Compound	Symmetry	Case	Theory	Remark	Result
Sc2ZrCoCu2Al3	Amm2	(010) surface, 22.6 Å film	r2SCAN	-	work function 3.34 eV
Cs3RbAg2Bi2	Pm	neutral Ar interstitial, 32-atom cell, from the pure elements	PET-OMat-S (machine-learned potential)	-	formation energy 0.50 eV
Co<sub>2</sub>GaGe	Fm-3m	neutral v<sub>Ge</sub> defect, 32-atom supercell, referenced to the pure elements	PBEsol	doubtful	formation energy 1.25 eV
Zr2Ni2Sb	P4/mbm	(100) surface, 10.2 Å film	AM05	-	work function 3.00 eV
CoHfIn<sub>5</sub>	P4/mmm	-	r2SCAN	-	density of states within about 0.4 eV of the Fermi level 0.435 states/eV per atom
Ag<sub>2</sub>Au<sub>8</sub>Sc	C2/m	-	r2SCAN	-	formation energy -0.29 eV/atom
Te<sub>4</sub>Ti<sub>5</sub>	I4/m	-	PBEsol	-	density of states within about 0.4 eV of the Fermi level 0.824 states/eV per atom
CoGeW	P-62m	(10-10) slab, 5.2 Å thick	PBEsol	-	work function 4.54 eV
Ta2NbP3	R32	(10-10) surface, 4.9 Å film	PBEsol	-	work function 4.41 eV
MgTi2Ir2	P4/mbm	-	MACE-MPA-0 (machine-learned potential)	-	bulk modulus 142 GPa
AsCu<sub>3</sub>S<sub>4</sub>	Pmn2<sub>1</sub>	Se<sub>As</sub> defect, 1 out of 4	HSE06	-	calculated gap between filled and empty levels 0.000 eV
Au<sub>2</sub>Bi<sub>2</sub>Sn	P2<sub>1</sub>/m	-	optB86b-vdW	doubtful: it includes the strain energy of another functional's geometry	formation energy -0.03 eV/atom
GeHgSb<sub>2</sub>	I-42d	-	r2SCAN	-	density of states within about 0.2 eV of the Fermi level 0.035 states/eV per atom
Pt3AgO6	Cmmm	-	MACE-MPA-0 (machine-learned potential)	-	volume 12.1 Å³/atom
CrCu<sub>2</sub>Se<sub>4</sub>	-	Ga<sub>Cu</sub> defect in a sheet, 1 out of 8	HSE06	-	calculated widest gap near the Fermi level 0.714 eV; calculated gap between filled and empty levels 0.714 eV; net spin moment of the cell 2 μB; largest spin moment on one atom 2.071 μB
CsI<sub>4</sub>In<sub>2</sub>Tl	P2/m	K<sub>Cs</sub> defect, 1 out of 4	RS-DDH	-	calculated widest gap near the Fermi level 3.079 eV; calculated gap between filled and empty levels 3.079 eV
Cd<sub>2</sub>SSe	P-1	neutral v<sub>Se</sub> defect (site 2 of 2), 36-atom supercell, referenced to the pure elements	r2SCAN	-	formation energy 2.33 eV
AgAl<sub>6</sub>Cu<sub>2</sub>Ni	Cm	-	PBEsol	-	density of states within about 0.2 eV of the Fermi level 0.259 states/eV per atom
Nb<sub>2</sub>SbTi	P4<sub>2</sub>/mmc	-	optB88-vdW	-	density of states within about 0.4 eV of the Fermi level 1.112 states/eV per atom
CdSeTeZn	I2<sub>1</sub>2<sub>1</sub>2<sub>1</sub>	neutral v<sub>Zn</sub> defect, 32-atom simulation cell	r2SCAN	-	mean outward shift of the defect site's first shell of neighbours -0.119 Å; largest shift of a host atom 0.199 Å
Cd<sub>2</sub>Hg<sub>2</sub>SSe<sub>3</sub>	Amm2	-	B1WC	doubtful: it includes the strain energy of another functional's geometry	energy of mixing from Cd4SSe3 and Hg4SSe3 in the Amm2 structure 6.136 meV/atom
Sb<sub>6</sub>Y<sub>5</sub>Zr	C2/m	(010) slab, 12.8 Å thick	r2SCAN+SOC	-	density of states within about 0.2 eV of the Fermi level 0.321 states/eV per atom
Cu4Al2InBS8	C2	-	r2SCAN	-	formation energy -0.72 eV/atom
GeO<sub>3</sub>Sn	R-3	-	rVV10	-	volume 15.3 Å³/atom